crystal & space group & system & functional & result \\
\hline
rocksalt barium oxide & #225 & (001) in-plane biaxial strain of +1%, no out-of-plane cell relaxation & r²SCAN & E$_{strained}$ − E$_{unstrained}$ 1.916 meV per atom; average in-plane stress (tensile positive) 1.680 GPa \\
Ga$_{4}$P$_{3}$N & #186 & - & GGA-PBEsol & highest Γ-point phonon frequency of the simulation cell 558.0 cm⁻¹; excess enthalpy over a mechanical mixture of P63mc GaN and P63mc GaP 100.3 meV per atom \\
In3GaN4 & I-42m & - & HSE & calculated E$_{g}$ (direct) 0.936 eV \\
Ti$_{3}$CoPt$_{2}$Ge$_{3}$ & #155 & - & r²SCAN & calculated density 10.19 g cm⁻³; mean nearest-neighbour distance 2.520 Å; unit-cell parameter a 7.320 Å; lattice constant c 8.542 Å; average distance between Pt and its 3 nearest neighbours 2.493 Å; average distance between Co and its 3 nearest neighbours 2.338 Å \\
V2Pt3Ir3 & P-6m2 & - & r²SCAN & calculated density 18.51 g cm⁻³; mean nearest-neighbour distance 2.686 Å; unit-cell parameter a 5.479 Å; lattice constant c 4.360 Å; ⟨d$_{NN}$⟩ (Pt site, 12-fold coordination) 2.718 Å \\
YCo2Ge2 & I4/mmm & +3% biaxial strain in the (001) plane, other dimensions held & r²SCAN & wavenumber of the lowest-lying optical phonon at the Brillouin zone centre (negative if imaginary) 125.2 cm⁻¹ \\
Nb$_{4}$Pt & #12 & - & MACE-MPA-0 (machine-learned potential) & bulk elastic modulus 214 GPa \\
WCo$_{2}$Ni & #123 & - & r²SCAN & cell volume per atom 11.4 Å^3/atom \\
InAl$_{3}$As$_{2}$Sb$_{2}$ & #160 & -1.5% biaxial strain parallel to (0001) & LDA & E$_{strained}$ − E$_{unstrained}$ 5.010 meV per atom; average in-plane stress (tensile positive) -2.054 GPa \\
CsKLiTe4V & I-4, no. 82 & - & r²SCANh & cell volume per atom 39.3 Å^3/atom \\
Hf$_{2}$SnSb$_{3}$ & #115 & +2.25% biaxial strain parallel to (100) & HSE & calculated energy band gap 0.00 eV \\
Ba$_{2}$LaNbO$_{6}$ & #148 & - & WC & calculated energy band gap 3.13 eV \\